{"compound": "Sc3Pd2Au3", "space_group": "P-62m", "method": "DFT-r2SCAN", "remark": "metallic, and in good metals electrons carry most of the heat", "bulk modulus divided by modulus of rigidity": 2.81, "vl [km/s]": 4.07, "shear wave velocity [km/s]": 2.00, "mean sound velocity vm [km/s]": 2.25, "T_Debye [K]": 253, "minimum lattice thermal conductivity κ_min [W/m·K]": 0.65}
{"compound": "Sr2GeO4 (strontium orthogermanate)", "space_group": "Pnma", "method": "DFT-r2SCAN", "electron effective mass mn* (density of states) [m_0]": 0.41, "Nc at 300 K [cm^-3]": 6.7e+18, "energy separation between the two lowest conduction bands [eV]": 1.16, "effective mass (holes) [m_0]": 4.1, "hole DOS mass mdh [m_0]": 7.9, "Nv at 300 K [cm^-3]": 5.6e+20}
{"compound": "Mg4GaSn3", "space_group": "Pmm2", "method": "DFT-r2SCAN", "CIE 1976 lightness": 84, "a*": -2, "CIELAB b*": -5, "CIELAB chroma C*": 6}
{"compound": "Mg8NiSn2", "space_group": "Immm", "method": "DFT-r2SCAN", "average QTAIM atomic volume of Mg [Å3]": 8.3, "average QTAIM atomic volume of Ni [Å3]": 57.3, "average QTAIM atomic volume of Sn [Å3]": 54.4}
{"compound": "NbSeBr", "space_group": "R3m", "method": "DFT-r2SCAN", "hole effective mass mh* in the (001) plane [m_0]": 5.5, "mh* along c [m_0]": 19}
{"compound": "Y3Au3Sb4", "space_group": "I-43d", "method": "DFT-HSE06", "calculated smallest direct band-gap energy Eg,dir [eV]": 1.11, "calculated Eg (with SOC) [eV]": 0.89, "calculated minimum direct band gap with spin-orbit coupling [eV]": 0.98}
{"compound": "CaTi3Bi4", "space_group": "Fmmm", "method": "DFT-r2SCAN", "first-neighbor distance r(Ti–Bi) [Å]": 2.89, "first-neighbor distance r(Ca–Bi) [Å]": 3.21}
{"compound": "NaSCN·2H2O", "space_group": "P-1", "method": "r²SCAN+rVV10", "E_hull [meV/atom]": 90, "cohesive energy of the solid [eV atom⁻¹]": 4.00, "D_calc [g/cm³]": 1.59}
{"compound": "La6PtO12", "space_group": "R-3", "method": "DFT-r2SCAN", "hole effective mass mh* in the (001) plane [m_0]": 16, "mh* along c [m_0]": 21}
{"compound": "Mg2Mn3O8", "space_group": "R3m", "method": "r²SCAN+U", "me* [m_0]": 1.50}
{"compound": "C10H10CdCl2N2S2", "space_group": "C2/c", "method": "r²SCAN+rVV10 shifted to the HSE06 gap", "RI at 589 nm (8° from the c axis)": 1.69, "index of refraction along b at a wavelength of 589 nm": 2.01, "index of refraction at 589 nm approximately perpendicular to the bc-plane": 2.18}
{"compound": "Sc3Ir2In", "space_group": "P4/mmm", "method": "DFT-r2SCAN", "absorption cross section per unit volume of a small sphere in water from 400 to 700 nm [μm²/μm³]": 16, "absorption cross section per unit volume of a small sphere in water from 700 to 1350 nm [μm²/μm³]": 4.4}
{"compound": "C9H19BN4O5", "space_group": "Cc", "method": "r²SCAN + spin-orbit coupling", "SOC-induced valence-band spin splitting [meV]": 0.00, "conduction band spin-splitting energy [meV]": 0.00}
{"compound": "Mg5In6Ga", "space_group": "Immm", "method": "DFT-r2SCAN", "first-neighbor distance r(Mg–Ga) [Å]": 3.06, "first-neighbor distance r(Mg–In) [Å]": 3.10}
{"compound": "Rb2Pd3HfS6", "space_group": "Fmmm", "method": "r²SCAN shifted to the HSE06 gap", "static index of refraction (electronic only)": 2.50, "ion-clamped dielectric constant": 6.25, "n(589 nm)": 2.77, "static electronic birefringence": 0.196, "optical birefringence at 589 nm": 0.320, "photon energy at which the direct absorption coefficient reaches 1 μm⁻¹ [eV]": 2.71}
{"compound": "CuI (copper(I) iodide)", "space_group": "P4/nmm", "method": "r²SCAN+rVV10", "hole effective mass mh* in the (001) plane [m_0]": 0.64, "mh* along c [m_0]": 1.2, "expt.": "CuI (F-43m): hole mass 1.4 m_e (from emission band temperature shift, exciton-electron collision emission); CuI (γ, F-43m): hole mass 1.4 m_e"}